{"formula": "a-SiO2 with 2.1 OSiMe3/nm² and 2.1 OH/nm²", "case": "etch step (*O)3Si(OSi(CH3)3) + HCl(g) → (*O)2SiCl(OSi(CH3)3) + *OH (HCl breaking the Si-O back bond), at the silicon atom originally bound to oxygen at 1.59, 1.61, 1.65 and 1.65 Å, with the 1.65 Å bond being cleaved, 1.45 nm² slab model", "xc": "HSE06-D3(BJ)//r2SCAN+rVV10 with a ωB97M-V cluster correction", "remark": "not checked against measurements; one patch of a glass that a learned potential made; one site of one small amorphous model", "reactant adsorption energy (negative if bound) [eV]": -0.35, "product energy minus the sum of the isolated reactant energies [eV]": -0.89}